{"compound": "rhombohedral TaVS2Se2", "space_group": "No. 160", "method": "r2SCAN+D3(BJ)", "enthalpy of formation [eV per atom]": -1.0}
{"compound": "ZrGa2-type TiAl2", "system": "+2.25% biaxial strain in (100), no Poisson relaxation", "method": "HSE06", "density of states within about 0.2 eV of the Fermi energy [states/eV per atom]": 0.311, "ΔE vs. the undeformed cell [meV atom⁻¹]": 13.30, "average in-plane stress (tensile positive) [GPa]": 5.773}
{"compound": "trigonal Zn3Sb2", "space_group": "No. 164", "method": "WC", "density of states within about 0.2 eV of the Fermi energy [states/eV per atom]": 0.317}
{"compound": "tetragonal ScHfCoZn", "space_group": "No. 99", "system": "AFM stacking of FM (001) layers", "method": "PBEsol", "unit-cell edge length a [angstrom]": 3.169, "c [angstrom]": 6.506, "density [g/cc]": 8.840, "mean nearest-neighbour distance [angstrom]": 2.718}